{"formula": "CeY3B4O12", "sg": "No. 155", "xc": "r2SCAN+U", "m(Ce) [μB]": 0.96}
{"formula": "Na2CuSe2O8", "sg": "No. 2", "xc": "r2SCAN", "m(Cu) [μB]": 0.69}
{"formula": "Rh2GaBa5O11", "sg": "No. 62", "xc": "HSE06", "computed energy band gap [eV]": 1.08}
{"formula": "BaScOsO6", "sg": "P312", "xc": "r2SCAN", "number of 2p electrons per oxygen atom in filled states": 4.9, "band center ε_2p − EF of occupied O states [eV]": -3.69}
{"formula": "NbU3Sb5", "sg": "No. 193", "xc": "r2SCAN+rVV10", "heat of formation [eV atom⁻¹]": -0.58}
{"formula": "Tm2Te4SO14", "sg": "No. 2", "xc": "r2SCAN shifted to the HSE06 gap", "refractive index at 589 nm for light polarized at 18° to b": 1.95, "refractive index at 589 nm at 41° to the c axis": 2.02, "index of refraction at 19° to the a-axis for a wavelength of 589 nm": 2.06}
{"formula": "MgAg2AsSe4", "sg": "No. 82", "xc": "r2SCAN+rVV10", "principal EFG component Vzz at the Mg site [×10²¹ V/m²]": -0.03, "principal EFG component Vzz at the As site [×10²¹ V/m²]": -0.90, "As-site field-gradient asymmetry parameter": 0.00, "magnitude of the As quadrupole coupling constant [MHz]": 6.75, "As NQR frequency ν_NQR (highest line) [MHz]": 3.37, "principal EFG component Vzz at the Se site [×10²¹ V/m²]": 33.4}
{"formula": "Ba2MgAu7", "sg": "P-4m2", "xc": "r2SCAN", "plasma frequency [eV]": 4.29, "RMS Fermi velocity [×10⁵ m/s]": 6.41, "figure of merit ρ0λ [×10⁻¹⁶ Ω m²]": 18.6, "ωp,min [eV]": 4.15, "ωp,max [eV]": 4.36, "ρλ product along the best axis [×10⁻¹⁶ Ω m²]": 18.6}